Calculated properties

Formula & Space group & System & Functional & Remark & Result \\
\hline
bare a-InGaZnO$_{4}$ surface & - & Cl atom (bonded to Ga of the surface) of reacted SiCl4 (split into Cl3Si (on O and Zn) and Cl (on Ga)), coverage 0.86 per nm² & r2SCAN+rVV10 & one small patch, and a learned potential made the glass; other products may be lower & r(Cl_ads–Ga_surf) 2.13 Å; perpendicular height above the outermost heavy atom of the adsorbate-free substrate 0.7 Å \\
α-Al$_{2}$O$_{3}$ & - & Cu at an interstitial site ($\mathrm{Cu_{i}}$), in its lowest form at each charge & r2SCAN & not checked against measurements & min eig(P$_{ij}$), elastic dipole tensor, q = +1, E$_{F}$ − E$_{VBM}$ = 0 (positive for expansion) 11.5 eV; second-largest principal value of the elastic dipole tensor P$_{ij}$ at q = +1 with the Fermi level at the valence band edge (positive sign for expansion) 11.5 eV; P$_{1}$ in the +1 charge state for E$_{F}$ = E$_{v}$ (elastic dipole principal values ordered P$_{1}$ ≥ P$_{2}$ ≥ P$_{3}$, positive for dilatation of the crystal) 28.4 eV \\
clean Ru(0001) & - & adsorbed product of the step C5H5* → C5H4* + H* (earlier: Cp is adsorbed alone), coverage 0.99 per nm² & r2SCAN on r2SCAN+rVV10 geometries & the product may have lower forms & work function (WF) of the surface with the adsorbed species 4.42 eV \\
α-cristobalite SiO$_{2}$(101) with a single-silanol density of 4.9 nm⁻² & - & band of the O-H stretch of OH bonded to Si (the higher in wavenumber of 2 such; one mode per cell) at the reacting site before the step O-SiH2I* + H2O → O-SiH2(OH)* + HI (earlier: SiH2I2 binds at O-H and loses I as HI), 1.6 nm² cell & r2SCAN+rVV10 & such values missed their lab check in r2SCAN+rVV10 & harmonic wavenumber 3838 cm⁻¹; fundamental frequency in the Morse oscillator model 3653 cm⁻¹; harmonic wavenumber after deuteration (H → D) 2795 cm⁻¹ \\
Rh & Fm$\bar{3}$m & substitutional Ag solute on the Rh site at a coherent (111) twin boundary & RPBE on r2SCAN geometries & not checked against measurements & segregation energy at the site closest to the fault plane (negative = bound) -0.056 eV \\
Hf$_{0.5}$Zr$_{0.5}$O$_{2}$ (polar orthorhombic Pca2₁) doped with Mg on 3.12% of the cation sublattice and charge-balanced by vacancies on 1.56% of O sites & - & (111) film at -3% biaxial strain, one quasi-random Zr16Hf15MgO63 cell & r2SCAN+rVV10 & - & mean net Bader charge of Mg 1.77 e; mean net Bader charge of Hf 2.72 e; mean net Bader charge of Zr 2.68 e; mean net Bader charge of O -1.36 e \\
a free-standing (001) film of 3 cation layers cut from polar orthorhombic (Pca21) HfO2 & - & polar axis c, with 1 × (F⁻ added on the positive face and O replaced by F on the negative face) per 26 Å² cell & HSE06 on r2SCAN+rVV10 geometries & not checked against measurements & E$_{surf}$ (mean of both faces, relative to the crystal and free HF and H2O at 0 K) 1.06 J/m^2; total energy referenced to the monoclinic (P21/c) bulk crystal and isolated HF and H$_{2}$O at T = 0 K 649.9 meV per cation; energy of the parent bulk crystal relative to the bulk monoclinic (P21/c) phase 72.4 meV per cation; reaction energy per pair of surface charges added to the bare film, consuming HF and releasing H$_{2}$O (negative = favorable) -3.958 eV; vacuum-level shift on going from the negatively to the positively polarised face -1.41 eV; ionisation energy change ΔIE from the bare film (bulk band-edge reference, two-face average) -0.08 eV \\
amorphous SiBCN containing 8 atomic percent hydrogen (modeled as Si$_{28}$B$_{24}$N$_{54}$C$_{8}$H$_{10}$) & - & one NH3 molecule, at one cell's bottleneck, in a ring of 6 Si, 3 B, 2 C and 7 N atoms, centred 1.44 Å from the nearest atom of the undisturbed glass, closest contact N to H 1.99 Å & r2SCAN+rVV10 & not checked against measurements; the glass is a bond-switching model; for the intact gas, which may also react with the glass; counted from a lower form of the glass & migration barrier from the lowest-energy site to the highest saddle point on the most favorable path through the glass 3.11 eV \\
BOC(CH$_{3}$)(CHC(CH$_{3}$)(O))(ads) on Mo(321) & - & - & r2SCAN+rVV10//rev-vdW-DF2 & the same calculation in rev-vdW-DF2 missed its lab check; some starts fell apart, so it may be short-lived & formation energy relative to BH$_{3}$(g), H$_{2}$O(g), CH$_{4}$(g) and H$_{2}$(g) 1.10 eV \\
iPrOH adsorbed on Si(100)-(2×1), with one H on each dimer atom & - & coverage 0.85 per nm², intact & r2SCAN+rVV10 & - & adsorbate charge state from Bader charge analysis (net charge, electron gain negative) -0.02 e; VL shift upon adsorption -0.36 eV \\
zircon (ZrSiO$_{4}$) & - & substitutional N on the O site ($\mathrm{N_{O}}$), in its lowest form at each charge & HSE06 & the supercell may bias an open shell's anisotropy; not checked against measurements & ΔE$_{f}$ (q = 0) at a hydrostatic volume change ΔV/V$_{0}$ = -1.5% 57 meV; ΔE$_{f}$ (q = 0) at a hydrostatic volume change ΔV/V$_{0}$ = +1.5% -55 meV; ΔE$_{form}$ (-2% biaxial strain, (001) plane, q = 0) 94 meV; ΔE$_{form}$ (+2% biaxial strain, (001) plane, q = 0) -72 meV; ΔE$_{form}$ (-1% strain, uniaxial stress ∥ [100], q = 0, most stable orientation) -3 meV; ΔE$_{form}$ (+1% strain, uniaxial stress ∥ [100], q = 0, most stable orientation) -42 meV \\
Σ55 (9-52)[11-2] symmetric tilt grain boundary in fcc Cu & - & - & r2SCAN & not checked against measurements; may depend on the cell's size & work of separation 2.95 J/m^2 \\
WCl$_{6}$/monolayer MoS$_{2}$, freestanding & - & coverage 0.72 per nm², intact & r2SCAN+rVV10 & not checked against measurements & adsorption energy E$_{ads}$ (negative = exothermic) -0.52 eV \\
the reaction CH2CCH2* → CH2CCH* + H* on Al/Ir-terminated IrAl(110) & - & - & RPBE//rev-vdW-DF2 & not checked against measurements & ΔE of reaction with adsorbates at infinite separation -0.72 eV \\
reaction GeS(g) + e⁻ → Ge⁺(g) + S⁻(g) + e⁻ & - & - & CCSD(T)//ωB97X-D3(BJ) & not checked against measurements & thermodynamic threshold energy at 0 K 11.35 eV \\
reaction Al(CH3)3* → Al(CH3)2* + CH3* on Al-terminated θ-CuAl2(001) precovered with 2.2 hfac per nm² & - & 1.83 nm² cell, hfac: hexafluoroacetylacetonate & rev-vdW-DF2 & this method missed its lab check on clean surfaces' barriers; the surface itself rearranges; counts from the reactant's rearranged layer; the search may have missed a lower arrangement of the layer & saddle-point energy with respect to the gaseous reactant -0.04 eV \\
tetragonal YC2 & I4/mmm & - & PBEsol + Boltzmann transport & the same calculation in r2SCAN missed its lab check & phonon-limited electrical resistivity along a at 673 K 39.2 micro-ohm cm; c-axis phonon-limited resistivity at 673 K 23.4 micro-ohm cm; average electrical resistivity over crystal directions at 673 K, phonon scattering only 32.0 micro-ohm cm \\
tetragonal (P42/nmc) HfO2 with Si on 9.38% of the cation sites & - & stress-free, one quasi-random Hf29Si3O64 cell & LDA & not checked against measurements; the tetragonal cell is distorted, and is tetragonal only on average & mean high-frequency relative permittivity 5.01 \\